monoclinic ScZr₂S₄ (space group P2/m, monoclinic) by r²SCAN => ρ 4.28 g/cm³, formation energy with respect to competing phases 36 meV atom⁻¹, cohesive energy per atom 5.84 eV atom⁻¹, electronic DOS g(EF) 0.49 per eV per atom
orthorhombic Al(SCN)S (space group Pmn2₁, orthorhombic) by r²SCAN+rVV10 => ρ 2.04 g/cm³, formation energy with respect to competing phases 184 meV atom⁻¹, cohesive energy per atom 4.97 eV atom⁻¹
beta-NaFeO2-type MgSnN₂ by r²SCAN+rVV10 => ρ 5.14 g/cm³, formation energy with respect to competing phases -141 meV atom⁻¹, cohesive energy per atom 4.28 eV atom⁻¹
orthorhombic K₃NbO₄ (space group Pmn2₁, orthorhombic) by r²SCAN => ρ 2.64 g/cm³, formation energy with respect to competing phases 16 meV atom⁻¹, cohesive energy per atom 4.92 eV atom⁻¹